With DFT (PBEsol), we obtain for ordered AlP0.5As0.5 [Cc] a shortest interatomic distance involving Al of 2.372 angstrom.
With DFT (PBEsol), we obtain for aluminum tantalate [Pc] a shortest interatomic distance involving Al of 1.821 angstrom.